DFT results

| crystal | space group | case | method | remark | result |
|---|---|---|---|---|---|
| InHg2AgSe4 | I-42m, No. 121 | biaxial ε_∥ = -1%, (001) plane | DFT (LDA) | - | energy relative to the unstrained cell 0.772 meV/atom; mean in-plane stress, positive in tension -0.411 GPa |
| MoTa4 | R-3m, No. 166 | under uniaxial strain of +1.5% in the [11-20] direction | SevenNet-l3i5 (machine-learned potential) | - | energy relative to the unstrained cell 0.906 meV/atom; uniaxial stress, positive in tension 1.079 GPa |
| Ag5MgSr | I-4m2, No. 119 | under uniaxial strain of +0.75% in the [001] direction | PET-OMAD-S (machine-learned potential) | - | energy relative to the unstrained cell 0.374 meV/atom; uniaxial stress, positive in tension 0.784 GPa |
| chalcopyrite silver indium sulfide | - | biaxial ε_∥ = -4.5%, (001) plane | DFT (LDA) | - | energy relative to the unstrained cell 16.23 meV/atom; mean in-plane stress, positive in tension -2.510 GPa |
| WZ aluminum arsenide | - | uniaxially strained by -3.6% along [0001], zero transverse strain | DFT (r2SCAN) | - | energy relative to the unstrained cell 15.67 meV/atom; uniaxial stress, positive in tension -6.203 GPa |
| tetragonal strontium hafnate | - | biaxially strained by +3% in the (001) plane, cell otherwise fixed | rMS-RPBEl | - | energy relative to the unstrained cell 24.00 meV/atom; mean in-plane stress, positive in tension 8.952 GPa |
| Al3In3Sb2As4 | P3m1, No. 156 | biaxial ε_∥ = -1%, (11-20) plane | DFT (PBEsol) | - | energy relative to the unstrained cell 1.951 meV/atom; mean in-plane stress, positive in tension -1.142 GPa |
| ordered Sn0.25Si0.75 | Cmcm, No. 63 | biaxially strained by -3% in the (001) plane, cell otherwise fixed | GFN1-xTB (tight binding) | - | energy relative to the unstrained cell 26.27 meV/atom; mean in-plane stress, positive in tension -6.234 GPa |
| Mn2RhB2 | Cmmm | +1.5% shear strain between [010] and [001] | SevenNet-0 (machine-learned potential) | - | energy relative to the unstrained cell 0.198 meV/atom; shear stress 0.431 GPa |
| AlNbO4 | P2/c | +2% biaxial strain in the (100) plane, other dimensions held | PET-MAD-S 1.6+D3(BJ) (machine-learned potential) | - | energy relative to the unstrained cell 11.50 meV/atom; mean in-plane stress, positive in tension 8.959 GPa |
| PbMg2SiSb4 | I-4, No. 82 | biaxial ε_∥ = +0.8%, (001) plane | DFT (PBEsol) | - | energy relative to the unstrained cell 0.565 meV/atom; mean in-plane stress, positive in tension 0.342 GPa |
| orthorhombic silicon disulfide | - | under uniaxial strain of -2.25% in the [010] direction | SevenNet-l3i5+D3(BJ) (machine-learned potential) | - | energy relative to the unstrained cell 0.390 meV/atom; uniaxial stress, positive in tension -0.236 GPa |
| MgSrSe2 | R-3m, No. 166 | biaxial ε_∥ = +1%, (0001) plane | DFT (r2SCAN) | - | energy relative to the unstrained cell 1.531 meV/atom; mean in-plane stress, positive in tension 1.008 GPa |
| NiCaBa | P2_1/m, No. 11 | under uniaxial strain of -1% in the [100] direction | DFT (PBEsol) | - | energy relative to the unstrained cell 0.197 meV/atom; uniaxial stress, positive in tension -0.199 GPa |
| cubic Cs2NaAlF6 | Fm-3m | -2% biaxial strain in the (001) plane | DFT (LDA) | - | energy relative to the unstrained cell 2.619 meV/atom; mean in-plane stress, positive in tension -1.471 GPa |
| wurtzite cadmium oxide | - | uniaxially strained by +2% along [1-100], zero transverse strain | DFT (r2SCAN) | - | energy relative to the unstrained cell 2.732 meV/atom; uniaxial stress, positive in tension 2.858 GPa |
| RbCaH2F | P4/mmm | +0.8% uniaxial strain along [100] | PET-MAD-S 1.6+D3(BJ) (machine-learned potential) | - | energy relative to the unstrained cell 0.231 meV/atom; uniaxial stress, positive in tension 0.502 GPa |
| GaS | R-3m | +1.5% shear strain between [11-20] and [0001] | DFT (LDA) | - | energy relative to the unstrained cell 0.189 meV/atom; shear stress 0.183 GPa |
| tetragonal barium peroxide | - | under uniaxial strain of -1.5% in the [110] direction | DFT (r2SCAN) | - | energy relative to the unstrained cell 1.854 meV/atom; uniaxial stress, positive in tension -2.212 GPa |
| NiWTi2 | Fm-3m, No. 225 | uniaxially strained by +1.5% along [001], zero transverse strain | EAM (force field) | - | energy relative to the unstrained cell 1.948 meV/atom; uniaxial stress, positive in tension 2.609 GPa |
| Pb4SnS4Se | R-3m | +2% biaxial strain in the (0001) plane | GAM | - | energy relative to the unstrained cell 5.241 meV/atom; mean in-plane stress, positive in tension 1.466 GPa |
| SnSb2S2Te2 | R3m | +2.4% uniaxial strain along [1-100] | r2SCAN+rVV10 | - | energy relative to the unstrained cell 2.163 meV/atom; uniaxial stress, positive in tension 0.903 GPa |
| CsRbMg3SiAs4 | P2 | +3% shear strain between [010] and [100] | DFT (r2SCAN) | - | energy relative to the unstrained cell 2.153 meV/atom; shear stress 0.822 GPa |
| CoPt3 | Pm-3m | -1.5% biaxial strain in the (001) plane | MEAM (force field) | - | energy relative to the unstrained cell 5.286 meV/atom; mean in-plane stress, positive in tension -4.087 GPa |
| Ge3Si2C | P3m1, No. 156 | biaxial ε_∥ = -0.5%, (10-10) plane | SevenNet-0 (machine-learned potential) | - | energy relative to the unstrained cell 0.388 meV/atom; mean in-plane stress, positive in tension -0.668 GPa |
| Mo2WS5Te | P3m1, No. 156 | biaxial ε_∥ = +1%, (0001) plane | GFN1-xTB (tight binding) | doubtful: it relaxed to a cell whose proportions differ from the given one's by over 8% | energy relative to the unstrained cell 2.161 meV/atom; mean in-plane stress, positive in tension 1.963 GPa |
| PbSnSSe | P2/m | -1.6% biaxial strain in the (010) plane | MACE-MPA-0 (machine-learned potential) | - | energy relative to the unstrained cell 3.658 meV/atom; mean in-plane stress, positive in tension -1.340 GPa |
| Ge2SiN4 | Imma | -1.5% biaxial strain in the (001) plane | PET-OMAD-S (machine-learned potential) | - | energy relative to the unstrained cell 6.290 meV/atom; mean in-plane stress, positive in tension -7.252 GPa |
| rock-salt gallium nitride | - | biaxial ε_∥ = -1%, (111) plane | MS2 | - | energy relative to the unstrained cell 4.065 meV/atom; mean in-plane stress, positive in tension -6.393 GPa |
| B2NP | P-4m2, No. 115 | biaxial ε_∥ = -1.2%, (110) plane | DFT (r2SCAN) | - | energy relative to the unstrained cell 4.732 meV/atom; mean in-plane stress, positive in tension -7.134 GPa |
| SnCa2F8 | C2/m, No. 12 | shear strain of +0.75% between the [010] and [001] directions | DFT (r2SCAN) | - | energy relative to the unstrained cell 0.040 meV/atom; shear stress 0.120 GPa |
| indium nitride | - | uniaxially strained by -2.4% along [11-20], zero transverse strain | DFT (PBEsol) | - | energy relative to the unstrained cell 6.598 meV/atom; uniaxial stress, positive in tension -5.373 GPa |